Simulation summary

one-shot HSE06 on r²SCAN+rVV10 orbitals and geometries run on a free-standing (001) film of 6 cation layers cut from monoclinic (P21/c) HfO2, at +3% biaxial strain, bare (remark: not checked against measurements; the k-mesh can miss a band edge) finished: electron affinity measured from the bulk EC to the mean of the two surface vacuum levels = 2.60 eV
r²SCAN on r²SCAN+rVV10 geometries run on amorphous SiN:H containing 20 at.% hydrogen (modeled as Si44N62H26), reaction Si-H + H2 → Si-H + H2 of one molecule with one Si-H bond, at one 1.47 Å bond picked as typical, with the attacked Si bonded to 1 H and 3 N, and the leaving H to 1 Si (remark: barely checked against measurements; the glass is a bond-switching model; other bonds change too; probably about 0.2 eV too low, to judge by coupled cluster on molecules) finished: reaction barrier measured from the free molecule and the empty glass = 2.74 eV, barrier height from the molecule's lowest-energy configuration adjacent to the bond = 2.67 eV
ωB97M-V/C-PCM//B3LYP-D4 run on H3PO4-assisted water attack on the H-rich nitride or polysilazane model cluster SiH(NH2)2-NHSiH3 in the aqueous phase with rupture of the Si–N bond, 3 further explicit waters, etchant at 1 mol/L, an alternative to the lowest path found, associative path (remark: this method missed its lab check; rough, as a constrained structure stands in for a saddle; ωB97M-V's Si-N barriers are far below those from measured etch rates) finished: Gibbs free energy barrier at 25 °C (largest rise from the reactants or any preceding minimum) = 56.9 kJ/mol
ωB97M-V//r²SCAN+rVV10 run on HCOOH on the Si(100)-(2×1):Cl surface, one Cl on every dimer atom, coverage 0.85 per nm², reacted: 1 of its O on 1 Si, its C on 1 Si, inserted into a surface bond, and in the surface 1 Si-Si bond opened (remark: not checked against measurements; other products may be lower) finished: ΔE_ads, reactive, from the gas phase (exothermic < 0) = -0.58 eV
DFT (r2SCAN) run on amorphous In-Ga oxide (In:Ga = 2:1), O atom (bonded to 3 In and 1 Ga; to 2 In and 1 Ga without the defect; 2.83 Å from the defect) at an O vacancy holding one H (charge +1; as H on metal; the missing O was bonded to 3 In and 1 Ga; nearest metals In at 2.1 Å, Ga at 2.1 Å, In at 2.4 Å, In at 2.6 Å and In at 3.3 Å) (remark: not checked against measurements; a learned potential made the glass; without the cell's charged background, about 0.2 eV higher per unit of positive charge; with the core hole its sign may differ) finished: initial-state O 1s core-level shift (CLS) from the mean O binding energy in the defect-free film = 0.67 eV, initial-state O 1s core-level shift (CLS) from the same atom's binding energy in the pristine structure = 0.00 eV
DFT (PBEsol) run on Ru adatom (single) on Ru(0001), top layer Ru_3W in composition (remark: the same calculation in r2SCAN+rVV10 missed its lab check on metal adatoms; the added element's arrangement is assumed) finished: adatom adsorption energy E_ads (gas-phase atom as zero, negative if bound) = -6.522 eV
rev-vdW-DF2 run on surface reaction HCO_ads → CO_ads + H_ads on single-crystal W(110) finished: TS C···H distance (bond cleavage) = 1.45 Å, TS imaginary mode frequency with a frozen slab (absolute value) = 677 cm^-1, net QTAIM charge on the adsorbate in the transition state = -1.07 e, ZPVE correction to the forward barrier height = -0.14 eV
rev-vdW-DF2 run on dissociation of adsorbed CH2CNH into adsorbed CH2CN and an adsorbed H atom on Si-terminated IrSi(011) (axes b < a < c) (remark: not checked against measurements) finished: reaction energy with each species adsorbed separately = 0.43 eV
scalar-relativistic LDA run on isolated neutral Mo–I atom pair, lowest electronic state found, relative to the separate atoms (remark: not checked against measurements) finished: interaction energy ΔE_int at 0.8 Å = 628.2 eV, interaction energy ΔE_int at 0.9 Å = 398.9 eV, interaction energy ΔE_int at 1 Å = 261.8 eV, interaction energy ΔE_int at 1.1 Å = 174.2 eV, interaction energy ΔE_int at 1.2 Å = 116.3 eV, interaction energy ΔE_int at 1.3 Å = 77.85 eV
r²SCAN+rVV10 run on In2O3 bulk [Ia-3], etch reaction 1/2 In2O3(s) + 3 HCl(g) + PEt3(g) → InCl3(PEt3)(g) + 1.5 H2O(g) (remark: the last uptake includes an O atom's return to its site) finished: overall reaction energy per atom removed = -1.82 eV
PBE0-D3(BJ) run on gaseous ZnCl(OEt) finished: permanent dipole moment = 1.94 D, ε_HOMO = -7.68 eV, theoretical HOMO-LUMO separation = 6.54 eV, vibrational zero-point energy = 186.4 kJ/mol, standard molar entropy S°_m(298 K) = 363 J/(mol K), strongest IR band position (harmonic) = 1161 cm^-1
transition-state theory on optB88-vdW//r²SCAN+rVV10 run on non-crystalline Al2O3 with 7.2 surface OH groups per square nanometer, reaction [C2H3O2]* + HfCl4 → Cl* + [C2H3O2]HfCl3* at a full inhibitor layer of acetic acid (bound by AcOH + OH* → C2H3O2* + H2O; 5.4 per nm²), 1.11 nm² cell, gas at 10 Pa (remark: not checked against measurements; one patch of a glass that a learned potential made; the reference layer relaxed to a lower form; the slab has a lower form; with estimated vibrations) finished: Arrhenius parameter Ea for the rate constant from the adsorbed state at 250 °C = 2.10 eV, base-10 logarithm of the unimolecular rate constant from the adsorbed state in s⁻¹ at 250 °C = -7.2, common logarithm of the rate coefficient for the reverse process (per second) at 250 °C = 12.7, log10 of the one-way (forward) rate per site in s⁻¹ at 250 °C, with no reverse reaction = -7.2
ωB97M-V//ωB97X-D3(BJ) run on gas-phase dissociative ionization e⁻ + WF5(OEt) → WF4(OEt)⁺ + F + 2 e⁻ (remark: not checked against measurements) finished: thermodynamic energy threshold E_thr at 0 K = 12.72 eV
r²SCAN+rVV10 run on Co adatom on a free-standing 1H-MoSe2 monolayer containing a single top-layer Se vacancy (remark: this method missed its lab check) finished: −ΔE_ads at the most stable site, relative to the free atom = 3.86 eV, relative energy of the permeation transition state (reference: isolated atom) = -1.32 eV, E_f at the lowest-energy site (μ_Co = bulk Co) = 1.03 eV, transition-state energy for passing through the sheet, relative to bulk Co = 3.57 eV, relative energy of the deepest site (zero: adatom on pristine sheet) = -1.86 eV, energy relative to an adatom on the pristine sheet at the transition state for passing through = 0.68 eV
r²SCAN+rVV10 run on OH-terminated a-SiO2 (rearranged) after substitution of F for 1.4 OH per nm², 1.45 nm² cell (remark: from a provisional projection; one patch of a glass that a learned potential made) finished: average ICOHP of the F-Si bonds for added F coordinated to 1 Si = -9.19 eV, average F–Si ICOBI of added F atoms coordinated to 1 Si = 0.69
r²SCAN+rVV10 run on one Rh atom on free-standing monolayer 1T-PtSe2 with two Se vacancies, one in each face and as close as they can be, where it lands finished: Bader partial charge of rhodium = 0.21 e, atomic moment of rhodium by Hirshfeld analysis = 0.88 μB, total magnetic moment = 1 μB, shortest rhodium–platinum distance = 2.50 Å
r²SCAN+rVV10 run on p(2×2) asymmetric-dimer structure of clean Si0.5Ge0.5(100), PH3 adsorbed, 1.22 nm² cell (remark: one random arrangement of the alloy) finished: d_min(P_molecule–Si_surface) = 2.29 Å
HSE06 on r²SCAN geometries run on amorphous InGaZnO4, O atom (bonded to 1 In, 1 Ga and 2 Zn at 1.97 to 2.21 Å), defect-free, quenched sample 6 (remark: such values missed their lab check; a learned potential made the glass) finished: ¹⁷O quadrupole coupling constant (C_Q) = 1.48 MHz
RPBE//rev-vdW-DF2 run on Hacac adsorbed on Mo(111), Hacac: acetylacetone (enol) (remark: the same calculation in rev-vdW-DF2 missed its lab check on binding energies) finished: ΔG of adsorption at 200 °C and a pressure of 10 Pa, harmonic adsorbate model = 0.68 eV, ΔG of adsorption at 300 °C and a pressure of 10 Pa, harmonic adsorbate model = 0.99 eV, ΔG of adsorption at 400 °C and a pressure of 10 Pa, harmonic adsorbate model = 1.29 eV
RPBE run on Ga3≡N• dangling bond near the Si3N4/polar GaN interfaces, 0.9 Å into the GaN from interface 2, the N face, (000-1), of GaN against Si3N4, total charge 0, reaction: N• + H2 → N-H + H (remark: one path at one site in one model; the released atom ends up bonded, not free; an end point may not be fully relaxed; not checked against measurements) finished: initial-state energy relative to the isolated neutral dangling bond and gas-phase H2 = 0.45 eV, energy of the transition state with respect to the neutral dangling bond plus free H2 = 0.70 eV, FS energy referenced to the separated reactants, neutral dangling bond and gas-phase H2 = -0.18 eV, reaction energy ΔEr with non-interacting reactants and non-interacting products = -0.04 eV
r²SCAN ΔSCF on r²SCAN+rVV10 geometries run on hydroxylated (-111) face of monoclinic-phase ZrO2 bearing 4.5 bridging OH groups per square nanometer, O atom (bonded to C, and to Zr of the surface; accepting an H bond from O) of intact adsorbed hexafluoroacetylacetone (enol), coverage 0.75 per nm² (remark: its lab check passed, but had no case like this; at best metastable, as a reacted form is lower; a bond of the surface opens) finished: EB(O 1s) (adsorbate-free surface E_vac = 0, calibrated to one experimental line) = 536.27 eV, oxygen 1s core-electron binding energy shift (ΔCEBE) from the same level in the substrate = 1.61 eV, initial-state component of the O 1s binding energy shift with respect to the substrate line = 0.61 eV, final-state contribution to the O 1s core-level shift relative to the substrate peak = 1.00 eV
ωB97X-D3(BJ) run on the transition state of the gas-phase protolysis Ga(C2H5)3 + HI → Ga(C2H5)2I + C2H6, singlet path finished: r(Ga–C) for the bond being broken = 2.08 Å, Mayer bond order for the Ga-C bond being cleaved = 0.77, r(H–I) for the bond being broken = 1.75 Å, Mayer bond order for the H-I bond being cleaved = 0.67, r_Ga–I (forming bond) = 2.93 Å, forming-bond Ga-I Mayer BO = 0.33
r²SCAN + Boltzmann transport run on MnP-type NiSi(010) under a thin melt-quenched TaN layer, layer of 44 atoms per nm², mean of 2 samples, 114 Å² surface cell (remark: this method missed its lab check on pure metals; a learned potential made the layer) finished: complement of the specularity parameter, 1 - p (0 for specular scattering) = 0.917, Δρ·d per surface, thick-film limit, averaged over current directions = 19.89 μΩ cm nm, excess resistivity × film thickness per surface, thick-film limit, for current flow along [100] = 15.35 μΩ cm nm, excess resistivity × film thickness per surface, thick-film limit, for current flow along [001] = 24.42 μΩ cm nm
DD-RSH-CAM run on periclase (magnesium oxide), rhodium-on-magnesium substitution (Rh_Mg) finished: lowest stable defect charge state = -1 e